DFT results

| Crystal | Space group | Theory | Remark | Result |
|---|---|---|---|---|
| Fe5(BO3)4 | P-1 | r2SCAN+U | - | largest atomic moment 4.02 μB; magnetisation 0.00 T; lead of parallel spins over the best other order -44.5 meV per magnetic atom |
| PrNi5 | P6/mmm | r2SCAN meta-GGA | 4f moments left out | largest atomic moment 0.50 μB; magnetisation 0.26 T; size of the spin polarisation at Fermi level 52 %; lead of parallel spins over the best other order 25 meV per magnetic atom |
| Mn2Pd3Pb | P4/nmm | r2SCAN meta-GGA | - | largest atomic moment 4.09 μB; magnetisation 0.00 T; size of the spin polarisation at Fermi level 0.00 %; lead of parallel spins over the best other order -194 meV per magnetic atom |
| PbBiMn2AlO8 | Cm | r2SCAN+U+rVV10 | - | largest atomic moment 2.59 μB; magnetisation 0.00 T; lead of parallel spins over the best other order -3 meV per magnetic atom |
| CuGeO3 | C2/m | r2SCAN+U+rVV10 | - | largest atomic moment 0.73 μB; magnetisation 0.00 T; lead of parallel spins over the best other order -13 meV per magnetic atom |
| Ru2Nb3O10 | P4_2/mnm | r2SCAN meta-GGA | the magnetic order is undecided | largest atomic moment 0.31 μB; magnetisation 0.07 T; size of the spin polarisation at Fermi level 100 %; lead of parallel spins over the best other order 3.2 meV per magnetic atom |
| Co3InN | Pm-3m | r2SCAN meta-GGA | - | largest atomic moment 1.09 μB; magnetisation 0.69 T; size of the spin polarisation at Fermi level 48 %; lead of parallel spins over the best other order 81 meV per magnetic atom |
| LuV6S8 | P2/c | r2SCAN meta-GGA | - | largest atomic moment 2.18 μB; magnetisation 0.01 T; lead of parallel spins over the best other order -161 meV per magnetic atom |
| HfV4O6 | Pnma | r2SCAN+U | - | largest atomic moment 2.12 μB; magnetisation 0.00 T; lead of parallel spins over the best other order -345 meV per magnetic atom |
| LuCoC | P42/mmc | r2SCAN meta-GGA | - | largest atomic moment 1.31 μB; magnetisation 0.00 T; size of the spin polarisation at Fermi level 0.00 %; lead of parallel spins over the best other order -55 meV per magnetic atom |
| Ca7NdAl4Ta4O24 | P1 | r2SCAN+U | 4f moments left out | largest atomic moment 0.29 μB; magnetisation 0.00 T; lead of parallel spins over the best other order -1 meV per magnetic atom |
| V6O7 | R-3 | r2SCAN meta-GGA | - | largest atomic moment 1.87 μB; magnetisation 0.00 T; lead of parallel spins over the best other order -282.8 meV per magnetic atom |
| Li31MnO8SeCl15 | P4mm | r2SCAN meta-GGA | the magnetic order is undecided | largest atomic moment 3.94 μB; magnetisation 0.08 T; lead of parallel spins over the best other order 0.0 meV per magnetic atom |
| ScTiSb | P-62m | r2SCAN+rVV10 | - | largest atomic moment 1.02 μB; magnetisation 0.00 T; size of the spin polarisation at Fermi level 0.00 %; lead of parallel spins over the best other order -37 meV per magnetic atom |
| Hf3TiGe7TcF32 | Cm | r2SCAN+rVV10 | the magnetic order is undecided | largest atomic moment 3.60 μB |
| FeCo8 | P-31m | r2SCAN meta-GGA | - | largest atomic moment 2.88 μB; magnetisation 2.06 T; size of the spin polarisation at Fermi level 62 %; lead of parallel spins over the best other order 123 meV per magnetic atom |
| CdZnMn2Te4 | P-42m | r2SCAN+rVV10 | - | largest atomic moment 4.33 μB; magnetisation 0.00 T; lead of parallel spins over the best other order -68 meV per magnetic atom |
| KPt2 | P6/mmm | r2SCAN+rVV10 | the magnetic order is undecided | largest atomic moment 0.44 μB; magnetisation 0.00 T; size of the spin polarisation at Fermi level 0.00 %; lead of parallel spins over the best other order 0.0 meV per magnetic atom |
| Zn2FeAl3O8 | R-3m | r2SCAN+U | - | largest atomic moment 4.00 μB; magnetisation 0.00 T; lead of parallel spins over the best other order -14 meV per magnetic atom |
| BaNi4O8 | R-3m | r2SCAN+U | - | largest atomic moment 1.67 μB; magnetisation 0.00 T; lead of parallel spins over the best other order -2 meV per magnetic atom |
| Co2Ni2Pt5 | P4/mmm | r2SCAN meta-GGA | - | largest atomic moment 2.23 μB; magnetisation 0.76 T; size of the spin polarisation at Fermi level 51 %; lead of parallel spins over the best other order 35 meV per magnetic atom |
| NaBa8Cu3(AsO4)7(SO4) | P1 | r2SCAN+U | the magnetic order is undecided | largest atomic moment 0.71 μB; magnetisation 0.01 T; lead of parallel spins over the best other order -6 meV per magnetic atom |
| LiNiAlBr6 | R3 | r2SCAN meta-GGA | the magnetic order is undecided | largest atomic moment 1.55 μB; magnetisation 0.10 T; lead of parallel spins over the best other order 0.0 meV per magnetic atom |
| W3SbSe5 | Cm | r2SCAN+rVV10 | the magnetic order is undecided | largest atomic moment 0.16 μB; magnetisation 0.01 T; size of the spin polarisation at Fermi level 25 %; lead of parallel spins over the best other order 0.0 meV per magnetic atom |